According to r2SCAN+rVV10, a surface Cu atom (bonded to 9 Cu, and to O of the adsorbate; level with the adsorbate-free surface's top heavy atom; one of 2 alike) beside intact adsorbed W(CO)6 on clean (111) surface of copper (coverage 1.14 per nm²) (remark: at best metastable, as a reacted form is lower) has a min. Cu-Cu bond distance of 2.48 Å, a max. Cu-Cu bond distance of 2.56 Å and a Cu–O bond length to the adsorbate of 2.38 Å.